Formula, System, Functional, Remark, Core-level Hf 4f7/2 binding-energy shift (relative to the substrate's own line) [eV]
bare monoclinic HfO2(-111), "surface Hf atom (bonded to 6 O, and to Cl of the adsorbate; 1.3 Å below the adsorbate-free surface's top heavy atom; one of 3 alike) beside reacted SOCl2 (split into ClOS (on Hf and O) and Cl (on Hf)), coverage 0.76 per nm²", HSE06 ΔSCF on r²SCAN+rVV10 geometries, "its lab check passed, but had no case like this; other products may be lower; less sure for a transition metal in a compound", 0.12